Calculated properties

When Mn2GeI6 (C2/m) is calculated with r²SCAN (remark: doubtful: it includes the strain energy of another functional's geometry), the formation energy per atom is -0.82 eV/atom.
We ran r²SCAN on HfTiNi4Si4 (Cmmm) and found that its calculated density is 7.291 g/cc, its ⟨d_NN⟩ is 2.360 Å, its lattice constant a is 5.179 Å, its length of lattice vector b is 9.737 Å, its lattice parameter c is 5.179 Å and its mean distance d_avg of the 16 nearest atoms from the Ti site is 2.938 Å.
When InGa2BSb4 (P-4m2) is calculated with GGA-PBEsol, the formation energy per atom is 0.15 eV/atom.
When Hf4GaO8 (F-43m) (-1% biaxial strain in the (001) plane) is calculated with r²SCAN, the volume is 14.9 Å3/atom.
When Lu3C2 (P-3m1) (on the lattice of Sc3C2) is calculated with r²SCAN, the DOS near E_F (about ±0.2 eV) is 0.597 states/eV per atom, the G_H is 45.68 GPa, the E_VRH is 120.2 GPa, the single-crystal elastic constant C11 is 244.6 GPa, the single-crystal elastic constant C12 is 87.00 GPa and the single-crystal elastic constant C13 is 48.73 GPa.
When C28H14S2 (P-1) is calculated with r2SCAN+D3(BJ) (remark: doubtful: the cell isn't fully relaxed), the hole conductivity effective mass (directional harmonic mean) is 2.178 m₀.
When Rb3CoH6 (Fm-3m) is calculated with r²SCAN, the lattice constant a is 8.498 Å, the calculated density is 3.478 g/cc and the ⟨d_NN⟩ is 1.971 Å.
We ran r²SCAN on La3Ni4Ga2 (C2/m) (+1.6% biaxial strain in the (100) plane) and found that its lattice constant a is 10.05 Å, its length of lattice vector b is 4.285 Å, its lattice parameter c is 8.341 Å, its calculated density is 7.405 g/cc, its ⟨d_NN⟩ is 2.615 Å and its minimum first-shell coordination distance d_min of Ni is 2.446 Å.
We ran r²SCAN on VGaF3 (Pm-3m) and found that its electron band mass is 0.50 m₀.
When A15 Zr3Au (Pm-3n) (+3% biaxial strain in the (111) plane) is calculated with EAM (force field), the E_strained − E_unstrained is 0.570 meV atom⁻¹ and the average in-plane stress (tensile positive) is 0.264 GPa.
We ran GGA-PBEsol on Hg2ZnO3 (Cmc2_1) and found that its G_H is 11.59 GPa, its E_VRH is 33.55 GPa, its Poisson's ratio (Hill) is 0.448 and its longitudinal wave speed c_L in a polycrystal is 3.631 km s⁻¹.
We ran GW (G₀W₀@r2SCAN) on PbGe3Te4 (Pm) (remark: doubtful: the cells may differ in a second way, such as a distortion that only some of them made, so their differences needn't come from the stated change) and found that its computed band gap is 0.67 eV.
When YB6 (Pm-3m) (-1% biaxial strain in the (110) plane) is calculated with PET-OMat-S (machine-learned potential), the volume is 9.7 Å3/atom.
When Hf3NbRh12 (Im-3m) (at 6 GPa) is calculated with GGA-PBEsol, the volume is 14.3 Å3/atom.
When hexagonal close-packed Kr is calculated with DD-r2SCANH, the computed band gap is 11.74 eV. In the lab, Kr (solid) shows a band gap of 11.6 eV (between occupied and unoccupied single-particle bands).
When InF3 (R-3c) (-0.75% biaxial strain in the (0001) plane) is calculated with optB88-vdW, the E_strained − E_unstrained is 0.225 meV atom⁻¹ and the average in-plane stress (tensile positive) is -0.410 GPa.
When TaTiW4 (C2/m) is calculated with PET-MAD-S 1.6 (machine-learned potential) (remark: without LO-TO splitting), the top zone-centre optical mode is 259 cm⁻¹.
We ran SevenNet-0 (machine-learned potential) on Hf3Co2Li3 (P-62m) (remark: doubtful: it relaxed to a cell whose proportions differ from the given one's by over 8%) and found that its lowest Γ-point phonon frequency excluding acoustic modes (imaginary reported as negative) is 65.72 cm⁻¹.
We ran MACE-MPA-0 (machine-learned potential) on TmZnSn (P6_3/mmc) and found that its volume is 22.2 Å3/atom.
We ran GGA-PBEsol on Ta2RhAuCo2Cd2 (P-4m2) (+1% biaxial strain in the (110) plane) and found that its magnetic moment per atom is 0.13 μB/atom.
We ran r2SCAN+rVV10 on C6Cl4Se6Ru2 (C2/m) (at 2 GPa) and found that its electron band mass is 0.75 m₀.
We ran LDA on Ti3TaMg2C2 (P3m1) (remark: doubtful: it includes the strain energy of another functional's geometry) and found that its formation energy per atom is -0.46 eV/atom.
We ran MACE-MPA-0 (machine-learned potential) on LaLuH2O2S2 (Pm) and found that its formation energy per atom is -2.15 eV/atom.
When IrRh2Pt12 (I4/m) is calculated with OFR2, the DOS near E_F (about ±0.4 eV) is 1.516 states/eV per atom.
When PdAg2CuIn2 (P3m1) is calculated with SevenNet-0 (machine-learned potential) (remark: without LO-TO splitting), the top zone-centre optical mode is 154 cm⁻¹.
We ran SevenNet-0 (machine-learned potential) on InAlSe2 (R-3m) and found that its single-crystal elastic constant C44 is 14.68 GPa, its Poisson's ratio (Hill) is 0.312, its longitudinal wave speed c_L in a polycrystal is 3.511 km s⁻¹, its polycrystalline shear wave velocity is 1.835 km s⁻¹ and its Debye temperature Θ_D from the average sound velocity is 212.8 K.
We ran RPA@r2SCAN on ZrRuCoGa (F-43m) and found that its formation energy per atom is -0.53 eV/atom.
When CoNiAl6 (R3m) is calculated with r²SCAN, the DOS near E_F (about ±0.2 eV) is 0.487 states/eV per atom, the spin polarisation near the Fermi level is -20.45 % and the highest spin moment of any atom is 1.676 μ_B.
We ran GGA-PBEsol on Ru3Co2Rh3 (Pmm2) (at 7.5 GPa) and found that its volume is 12.4 Å3/atom.
When BaSr2Ti3O9 (P-3m1) (+2.4% uniaxial strain along [11-20]) is calculated with GGA-PBEsol, the volume is 12.2 Å3/atom.
When Fr3CuAg2P2 (C2/m) is calculated with GGA-PBEsol (remark: doubtful), the ε_∞ (isotropic average) is 7.657 and the long-wavelength index of refraction (isotropic average) is 2.767.
When Sc2In3AlN6 (P3m1) is calculated with r²SCAN, the G_H is 124.3 GPa, the E_VRH is 310.3 GPa, the single-crystal elastic constant C11 is 388.7 GPa, the single-crystal elastic constant C12 is 132.0 GPa and the single-crystal elastic constant C13 is 96.89 GPa.